Simulation summary

the reaction Ta(NH2)Cp(CO)* → TaCp(CO)* + NH2* on N-terminated ε-TaN(10-11)
functional: rev-vdW-DF2
length of the breaking Ta-N bond in the transition state: 2.86 Å
magnitude of the imaginary vibrational wavenumber at the saddle point, slab kept rigid: 135 cm-1
net Bader charge of the adsorbate at the transition state: -0.64 e
ZPE correction to the forward barrier: -0.06 eV